| compound | symmetry | case | method | remark | result |
|---|---|---|---|---|---|
| clean Si(001)-2×1 | - | reaction H2O(g) → OH* + H* (dissociative adsorption) at the two atoms of one dimer (bare Si and bare Si), 2.36 nm² cell | RPBE//r2SCAN+rVV10 | not checked against measurements | adsorption energy before reaction (negative if bound) -0.45 eV; reaction energy (from the separated reactants to the product) -2.07 eV |
| wurtzite GaN | P63mc | interstitial Co, charge +1, spin 1, about C3v symmetry, nucleus: N with 4 Ga at 1.96 to 2.00 Å, 2.41 Å from the atom with the most spin, mean of 3 alike | r2SCAN on HSE06 geometries | - | quadrupole coupling eQVzz/h of ¹⁴N -0.45 MHz; net spin on the atom (in its Voronoi cell) 0.038 electrons |
| clean (111) surface of copper | - | N atom (bonded to 2 H, and to 2 Cu of the surface) of intact adsorbed NH2, surface coverage 1.14 nm⁻² | PBEsol ΔSCF on r2SCAN+rVV10 geometries | not checked against measurements | core-level N 1s binding-energy shift (relative to N bonded to 3 H in gaseous NH3, after adding the adsorbate-free surface's work function) -2.94 eV |
| orthorhombic TaNiGe | Pnma, No. 62 | c > a > b | r²SCAN | - | lattice constant a 6.263 Å; lattice constant b 3.744 Å; lattice constant c 7.153 Å |
| monolayer GeS in the SnS structure | - | at -2% strain along the armchair axis with the other axis held, in a form with no polar shift, on the polar form's lattice | r2SCAN+rVV10 | not checked against measurements | energy relative to the polar form 754.32 meV per 4-atom cell |
| amorphous WO3 slab with a surface OH density of 4.1 per nm², modeling the native oxide on tungsten | - | reaction MoCl5 → MoCl4* + Cl* at a full inhibitor layer of (dimethylamino)trimethylsilane (bound by SiMe3(NMe2) + H* → SiC3H9* + C2H7N; 2.7 per nm²), 1.46 nm² supercell, gas pressure 10 Pa | transition-state theory on optB88-vdW//r2SCAN+rVV10 | not checked against measurements; a higher saddle may lie on the way; a surface atom is drawn up, over an unknown barrier; an unconfirmed saddle; one patch of a glass that a learned potential made; the product can fall back, so it assumes a further step that takes 1 s; with estimated vibrations | log10 of the net rate per site in s⁻¹, ignoring competing reactions (250 °C) -10.3; log10 of the net rate per site in s⁻¹, ignoring competing reactions (400 °C) -11.0; log10 of the net rate per site in s⁻¹, ignoring competing reactions (550 °C) -11.4 |
| wurtzite AlN | P63mc, No. 186 | interstitial tantalum (Ta(i)), chemical potentials referenced to the elemental phases | HSE06 | a lower state may be missing; the guest may have taken a host atom's site; a hybrid suits this metal reservoir poorly; not checked against measurements | formation energy with Fermi level at valence band top (charge +4) -0.47 eV |
| GaN (P63mc) with Te on 2.08% of the N sites (9.2×10²⁰ cm⁻³) | - | periodic array of neutral dopants, at the undoped r2SCAN lattice, no spin-orbit coupling | HSE06 on r2SCAN geometries | not checked against measurements | Fermi level above the conduction band edge (undoped host with as many electrons in rigid bands) 1.159 eV; density of states at the Fermi level (undoped host with as many electrons in rigid bands) 1.6e+21 per eV per cm³ |
| hexagonal GeO2 | - | aluminum incorporated on the germanium sublattice (AlGe) | r2SCAN with HSE06 band edges + a polaron self-interaction correction | this method missed its lab check on levels | zero phonon line (electron capture at charge 0) 3.23 eV; relaxation energy (electron capture at charge 0) 1.13 eV; mean phonon energy (electron capture at charge 0) 68 meV; lower bound on the Huang Rhys factor (electron capture at charge 0) 16.7; classical barrier to nonradiative capture (electron capture at charge 0) 0.98 eV; emission width at 300 K (electron capture at charge 0) 0.70 eV |
| gas-phase reaction TiCpH(OMe)2 → TiCp(OMe) + MeOH | - | - | ωB97M-V//PBE0-D3(BJ) | not checked against measurements; unsure, as CCSD(T) disagrees | reaction enthalpy at 298 K 214.6 kJ/mol; Gibbs energy of reaction at 298 K and 1 bar 161 kJ/mol; Gibbs energy of reaction at 500 K and 1 bar 123 kJ/mol; Gibbs energy of reaction at 700 K and 1 bar 85 kJ/mol |
| adlayer of NbCp on Si-terminated NbSi2(10-12) | - | cell cross-section 1.53 nm^2 | rev-vdW-DF2 | - | work function (0.7 per nm²) 4.38 eV; mean Bader charge per adsorbate (0.7 per nm²) 0.70 e; work function (1.3 per nm²) 4.10 eV; mean Bader charge per adsorbate (1.3 per nm²) 0.65 e |
| TiN(111) + 1 ML O (next-layer N sites) + 1/3 ML H (on O) | - | full inhibitor layer of bis(dimethylamino)dimethylsilane (bound by SiMe2(NMe2)2 + H* → SiC4H12N* + C2H7N), supercell area 1.62 nm², surface density 1.8 molecules per nm² | rev-vdW-DF2//r2SCAN+rVV10 | r2SCAN+rVV10 missed its lab check on layers' densities and losses; sensitive to the site; some protons have moved; this layer may not form | mean reaction energy per molecule -1.14 eV; reaction energy of putting back the most weakly held molecule -0.65 eV |